Simulation summary

DFT-r2SCAN predicts that Bi4Pt4O13 (space group F-43m) has a magnetic moment of 0.0 μB per atom.

DFT-HSE06 gives orthorhombic AlSbO4 (space group Cmm2, orthorhombic) a magnetic moment of 0.0 μB per atom.

HSE06+D3 predicts that rhombohedral SnGeO3 (space group R-3, rhombohedral) has a magnetic moment of 0.0 μB per atom.

r2SCAN+rVV10 gives trigonal Mg2HfN2 (space group P-3m1, trigonal) a magnetic moment of 0.0 μB per atom.

DFT-r2SCAN predicts that cubic NbMoGa8 (space group Pm-3m, cubic) has a magnetic moment of 0.1 μB per atom.

DFT-r2SCAN predicts that Ca2Lu3N4 (space group R-3m) has a magnetic moment of 0.0 μB per atom.

DFT-r2SCAN predicts that monoclinic HfSnS3 (space group P2_1/c, monoclinic) has a magnetic moment of 0.0 μB per atom.

DFT-r2SCAN predicts that cubic Si26C27P (space group F-43m, cubic) has a magnetic moment of 0.0 μB per atom.

r2SCANh gives Hg5Zn7S12 (space group I-4) a magnetic moment of 0.0 μB per atom.

r2SCAN+rVV10 gives TiTeSe2O8 (space group Ibca) a magnetic moment of 0.0 μB per atom.

HSEsol predicts that Mg2TaCu3As4 (space group P-42m) has a magnetic moment of 0.0 μB per atom.

DFT-HSE06 gives hexagonal BaSnIr2O6 (space group P6_3/m, hexagonal) a magnetic moment of 0.0 μB per atom.

DFT-r2SCAN gives rhombohedral InSbTe3 (space group R3m, rhombohedral) a magnetic moment of 0.0 μB per atom.

DFT-r2SCAN gives monoclinic Tm2O3 (space group C2/m, monoclinic) (remark: 4f moments left out) a magnetic moment of 0.0 μB per atom.

DFT-r2SCAN predicts that rhombohedral Cu4NbPSe3 (space group R3m, rhombohedral) has a magnetic moment of 0.0 μB per atom.

DFT-PBEsol gives rhombohedral CsLiSi2Te3 (space group R3, rhombohedral) a magnetic moment of 0.0 μB per atom.